According to HSE06+D3(BJ), C12H12S4 (P21/c) (at 4 GPa) has an electron effective mass of 5.52 m_e.

According to HLE17, thortveitite (scandium disilicate) (C2/m, #12) (at p = 10 GPa) has an electron effective mass of 2.76 m_e.

At the r2SCAN level, Ba4SbI5 (Immm, #71) shows an electron effective mass of 0.47 m_e.

At the r²SCAN+D3(BJ)-ATM level, C10H6Cl2N2S2 (P-1, #2) (at p = 2 GPa) shows an electron effective mass of 0.81 m_e.

At the LDA level, the sodium lithium zinc oxide NaLiZnO2 (P3m1, #156) (uniaxially strained by -2.4% along [0001]) shows an electron effective mass of 0.29 m_e.

At the WC level, the sodium lanthanum indium selenide Na2LaInSe4 (P2/m, #10) shows an electron effective mass of 0.12 m_e.

At the rVV10 level, CClN (P4/nmm, #129) shows an electron effective mass of 0.78 m_e.

At the SCAN+rVV10 level, the rubidium titanium tungsten nitride Rb2TiWN4 (I-4, #82) ((001) biaxial strain, ε = +2%) shows an electron effective mass of 0.53 m_e.

According to r2SCAN, ordered Sr0.5Ca0.5B2C2 (P4/mcc, #124) has an electron effective mass of 0.75 m_e.

According to PBEsol, Rb2Sb2OSe3 (P1, #1) has an electron effective mass of 0.80 m_e.

According to r2SCAN, the cesium rubidium sodium arsenide CsRbNaAs (P6_3mc, #186) (at p = 1 GPa) has an electron effective mass of 0.18 m_e.

At the r2SCAN level, ordered Al0.8In0.2P0.4Sb0.6 (Imm2, #44) (uniaxially strained by -0.75% along [001]) shows an electron effective mass of 0.40 m_e.

According to WC, the cesium cadmium bismuth bromide CsCdBiBr6 (P312, #149) (remark: doubtful: it relaxed to a cell whose proportions differ from the given one's by over 8%) has an electron effective mass of 0.81 m_e.

According to PBEsol, BaGa2P2O7 (R32, #155) (constrained to the BaGa2B2O7 lattice) (remark: doubtful: a control may not isolate what it is meant to, or may not be quite as described) has an electron effective mass of 2.51 m_e.

At the M06-SX level, SiSe2 (silicon diselenide) (P-3m1, #164) ((0001) biaxial strain, ε = +1.5%) shows an electron effective mass of 0.31 m_e.

At the TM level, CaMgO4 (P-1) (P-1 order with 58% unlike pairs) (remark: doubtful) shows an electron effective mass of 1.73 m_e.

According to rev-vdW-DF2, ordered In0.125Ga0.875Se0.625S0.375 (P3m1, #156) (at p = 3 GPa) has an electron effective mass of 0.13 m_e.

At the PBEsol level, MgCd5ZnTe7 (R3m) (-1% uniaxial strain along [11-20]) shows an electron effective mass of 0.08 m_e.

At the MGGAC level, AgScSe2 (P3m1) shows an electron effective mass of 0.87 m_e.

According to optPBE-vdW, SnO2 (tin dioxide) (I4/m, #87) has an electron effective mass of 0.30 m_e. In the lab, SnO2 (P42/mnm) shows an electron mass of 0.3 m_e (density-of-states).

According to HSE06, LaLuO3 (lanthanum lutetium oxide) (P2/c, #13) has an electron effective mass of 1.45 m_e.

According to HSE06, Yb2O2Se (ytterbium oxyselenide) (P-3m1, #164) (at p = 3 GPa) has an electron effective mass of 0.42 m_e.

At the r2SCAN level, Pb2Mg4SSe5 (P3m1) (on the lattice of Pb2Cd4SSe5) shows an electron effective mass of 0.90 m_e.

At the PBEsol level, ordered Mg0.8Hg0.2S (R-3m, #166) shows an electron effective mass of 0.37 m_e.